According to optB88-vdW//rev-vdW-DF2, the ALD surface step MoO2Cl2* + Si* → MoO2Cl* + SiCl* on Mo(110) with 16.9 nm⁻² of preadsorbed Si (supercell area of 1.12 nm²) (remark: the same calculation in rev-vdW-DF2 missed its lab check on clean surfaces' barriers; the surface itself rearranges) has a reverse activation barrier from the separately adsorbed products of 1.70 eV.